Simulation summary

When rhombohedral Cd6Te7Zn (R3m, No. 160) is calculated with LDA, the theoretical electronic band gap is 0.66 eV.